Calculated properties

Formula	Space group	Functional	Remark	ΔH_mix relative to MgZn5O6 (P31m) and MgCd5O6 (P31m) [meV/atom]
Cd3Zn2MgO6	Cm	DFT-PBE	doubtful: it includes the strain energy of another functional's geometry	5.967